First-principles data

PBEsol predicts that tetragonal WRuNi₂Ge₂ (space group P4mm, #99) has a net magnetic moment μ of 0.09 Bohr magnetons per atom.
MS1 predicts that trigonal KAg₃CdC₆N₆ (space group P312, #149) (+0.5% biaxial strain in the (0001) plane) has a volume of 21.0 A^3/atom.
HSE06 predicts that orthorhombic Cs₄Au₂PBi (space group Amm2, #38) has a ρ of 5.958 g/cc, a mean nearest-neighbour (NN) spacing of 3.086 Å, a cell length a of 7.209 Å, a b of 11.49 Å and a c-axis lattice parameter of 7.840 Å.
CAM-B3LYP gives monoclinic Na₄AlGaF₁₀ (space group C2/m, #12) (+1.8% shear strain between [100] and [010]) a calculated direct band gap of 11.41 eV and a median energy of optical transitions of 21.77 eV.